compound  space group  system  functional  remark  result
SnPtS2Se2  C2/m  sheet, 3 layers  PBE+D3(BJ)  -  ionization energy 5.31 eV
Si3GeSn2  I-4m2  (100) surface, 6.2 Å film, hydrogen-capped  LDA  -  calculated minimum direct energy gap 1.024 eV
scandium aluminate (ScAlO₃)  R3c, no. 161  (112̄0) face, 10.2 Å slab  PBEsol  doubtful: it includes the strain energy of another functional's geometry  surface energy 1.81 J m⁻²
L12 Co₃Ta  -  (1 1 1) face, 6.2 Å slab  MS2  -  N(E) within ~0.2 eV of E_F 0.903 states/eV per atom
ScAlN2  P3m1  (11-20) surface, 6.7 Å film  revPBE  -  conduction band minimum below the vacuum level 1.57 eV
lanthanum bismuth iodide LaBiI₆  -  neutral La on the Bi site in a sheet, 32-atom cell, μ_i = μ_i(pure element)  PBE  -  ΔE_f -4.25 eV
cesium hexafluorogermanate (Cs₂GeF₆)  Fm3̄m, no. 225  (1 1 0) face, 9.7 Å slab  MS2  -  conduction band minimum below the vacuum level 1.91 eV
Li₂CS₃  C2/c, no. 15  -  PBE  -  hole conductivity effective mass (directional harmonic mean) 1.909 m_0
rubidium copper oxide Rb₃CuO₂  P2₁/c, no. 14  neutral interstitial H atom, 24-atom supercell  PBEsol  doubtful: the moment doesn't fit the electron count, so bands are partly filled on this k-mesh  calculated maximum gap around the Fermi energy 0.934 eV; calculated E_LUMO − E_HOMO 0.000 eV
gallium(III) arsenide (GaAs)  -  -  PBE  -  calculated E_LUMO − E_HOMO 0.135 eV
chromium vanadium telluride Cr₂VTe₄  C2/m, no. 12  (0 0 1) face, 6.1 Å slab  PBE  -  average nearest-neighbour interatomic distance 2.561 Å; z_max − z_min of the slab's atomic positions 4.866 Å; smallest interatomic separation 2.513 Å
actinium nitride (AcN)  P6₃mc, no. 186  (101̄0) face, 14.7 Å slab  r2SCAN  -  conduction band minimum below the vacuum level 1.59 eV
hafnium molybdenum phosphide HfMoP  P6̄2m, no. 189  (101̄0) face, 6.0 Å slab  PBE  -  average nearest-neighbour interatomic distance 2.557 Å; z_max − z_min of the slab's atomic positions 4.465 Å; smallest interatomic separation 2.419 Å
Ti₂PBr  P6̄m2, no. 187  (112̄0) face, 6.7 Å slab  vdW-DF2  -  calculated bandgap energy 0.00 eV
ordered In₀.₅Ga₀.₅Se  Cm, no. 8  -  PBE+D3(BJ)  -  hole conductivity effective mass (directional harmonic mean) 0.154 m_0
ordered Al₀.₈₇₅Ga₀.₁₂₅P₀.₂₅As₀.₇₅  Imm2, no. 44  -  PBEsol  -  m_e* 0.21 m_0
silicon dioxide (SiO₂)  -  (0001) thin film, about 7 Å thick, with selenium in place of the outermost oxygen  r2SCAN  -  ionization energy 6.75 eV
magnesium chromium zinc oxide Mg₆CrZnO₈  P4/mmm, no. 123  N substituting for O (next to 4 Mg and 2 Zn), sublattice concentration 1/16  PBEsol  -  a-axis lattice constant 4.223 Å; c lattice constant 8.515 Å; average bond length at the dopant site (6 nearest neighbors) 2.061 Å; change in cell volume per atom -0.585 %
molybdenum diselenide (MoSe₂)  -  vanadium substituting for Mo in a sheet, 14.3% V doping  PBEsol  -  work function φ 5.41 eV
Al₁₂As₉Sb₂P  Pm, no. 6  -  PBE  -  m_e* 0.20 m_0
CoSBr  Pmmn, no. 59  -  WC  -  calculated bandgap energy 0.00 eV
ordered GaTe₀.₂₅Se₀.₂₅S₀.₅  Pm, no. 6  -  PBE  -  mass density 4.206 g/cm³; average nearest-neighbour interatomic distance 2.410 Å; a-axis lattice constant 5.997 Å; lattice constant b 3.891 Å; c lattice constant 9.300 Å; angle between the a and c axes of the conventional cell 91.14 degrees
ordered MoS₀.₅SeTe₀.₅  P3m1, no. 156  -  r2SCAN+D3(BJ)  -  a-axis lattice constant 3.325 Å; c lattice constant 13.10 Å
Ru₂PtNi intermetallic  P4mm, no. 99  (1 1 0) face, 5.7 Å slab  PBE  -  N(E) within ~0.2 eV of E_F 1.268 states/eV per atom
GaInAlPSb₂  C222₁, no. 20  -  PBE0@PBE  -  calculated bandgap energy 1.40 eV
Pb₃SeTe₂  P3̄m1, no. 164  (101̄0) face, 3.9 Å slab  PBE  -  ionization energy 4.14 eV
Si₂CGe  I4̄2d, no. 122  -  MACE-MPA-0 (machine-learned potential)  -  cell volume per atom 15.1 Å^3/atom
ordered CdZr₀.₅Ti₀.₅O₃  R3, no. 146  -  MACE-MPA-0 (machine-learned potential)  -  bulk modulus B 102 GPa
ordered Ga₀.₂₅Al₀.₇₅N  R3̄m, no. 166  -  PBE  -  formation energy from the elements -0.91 eV/atom
HInO2  Pmn21  (100) surface, 8.3 Å film  PBE  -  ionization energy 6.25 eV
WVCN  R3m, no. 160  -  PBEsol  -  N(E) within ~0.2 eV of E_F 0.447 states/eV per atom; average band velocity magnitude at E_F 4.518 10⁵ m/s
ordered Sc₀.₆In₀.₄N  R3̄m, no. 166  C substituting for N (site 1 of 3), 20% C doping  PBEsol  doubtful  net spin magnetic moment per cell 0.000 Bohr magnetons; maximum site-projected spin moment 0.000 Bohr magnetons